First-principles data

Compound; Space group; System; Method; Remark; Result
the reaction SiF(CH3)3* → Si(CH3)3* + F* on W(110); -; -; harmonic transition-state theory on r2SCAN+rVV10//rev-vdW-DF2; the same calculation in rev-vdW-DF2 missed its lab check on barriers; "log₁₀ of the forward rate constant kf (s⁻¹) at 200 °C 5.5; log₁₀ of the forward rate constant kf (s⁻¹) at 300 °C 6.5; log₁₀ of the forward rate constant kf (s⁻¹) at 400 °C 7.3; log10 of the backward rate constant in site⁻¹ s⁻¹ at 300 °C and unit coverages 1.8; base-10 logarithm of the reactive sticking coefficient at 300 °C -3.6"
pair of neutral Mn and Rh atoms in vacuum; -; lowest electronic state found, head-on collision, vs. center-of-mass energy; scalar-relativistic CCSD(T); "not checked against measurements; less sure, as one determinant describes the pair poorly"; distance of closest approach r0 at E = 10 eV 1.450 Å
dissociation of rearranged CoOCl2⁺ into CoCl2 and O⁺ in the gas phase; -; -; ωB97M-V//ωB97X-D3(BJ); "not checked against measurements; unsure, as CCSD(T) disagrees"; E_diss at 0 K 4.70 eV
XeF2 on α-quartz SiO2(0001) with 9.7 geminal silanols per nm²; -; molecular adsorbate, areal density 0.70 nm⁻²; RPBE-D3//r2SCAN+rVV10; the same calculation in r2SCAN+rVV10 missed its lab check; adsorption energy (negative if bound) -0.23 eV
AlN (aluminum nitride); #186; ordered alloy with Sc substituting for 1 of 4 Al atoms, wurtzite-derived Al3ScN4 cell in P3m1, no net charge, (0001) planes fully occupied by scandium, shear loading along [-12-10] on (10-10), relaxed so that only the applied shear stress remains; r²SCAN; -; "energy increase ΔE relative to the unsheared crystal at 21% shear strain 134.3 meV/atom; energy increase ΔE relative to the unsheared crystal at 22.8% shear strain 151.3 meV/atom; energy increase ΔE relative to the unsheared crystal at 24.5% shear strain 167.7 meV/atom"
tetragonal (P42/nmc) ZrO2 with La on 6.25% of the cation sites, Y on 6.25% of the cation sites and compensating vacancies on 3.12% of the O sites; -; stress-free, one quasi-random Zr28La2Y2O62 cell; GGA-PBEsol; not checked against measurements; ⟨ε∞⟩ 5.43
hydrolysis of the Si–C bond in Si(CH2SiH3)(OH)2-CH2SiH3 (a cluster model of SiC or SiCO) by water in aqueous solution; -; model with 3 extra explicit waters, reacting directly in pure water without forming an adduct; DLPNO-CCSD(T)/CBS//B3LYP-D4 plus ωB97M-V/SMD solvation; this method missed its lab check; "ΔG‡(25 °C, largest rise from reactants or any earlier minimum) 199.4 kJ mol⁻¹; log10(k_Eyring/s⁻¹) per bond at 25 °C in pure water -22.1"
a-Nb2O5; -; one Ne atom, at the saddle point of the hop through one cell's limiting aperture, a ring window of 5 Nb and 5 O atoms, centered 2.02 Å from the closest atom of the undeformed glass, nearest contact Ne–O 2.32 Å; r2SCAN+rVV10; "a learned potential made the glass; the top is approximate, as no saddle converged"; "Bader charge on Ne -0.05 e; largest shift in position of a host atom 0.31 Å; glass-network distortion energy ΔE_dist 0.28 eV"